Simulation summary

compound	space group	system	functional	result
Sc2Ni9Ga	P4/mmm	Fe substituting for Ni (site 3 of 4), 1 in 36	GGA-PBEsol	density of states within about 0.4 eV of the Fermi level 0.935 states/eV per atom; spin polarisation near the Fermi level -26.74 %; net spin moment of the cell 8.771 μB; largest spin moment on one atom 2.496 μB
RhPdIn2	P4/mmm	tin replacing indium, 1 of 16 replaced	optB88-vdW	density of states within about 0.4 eV of the Fermi level 0.487 states/eV per atom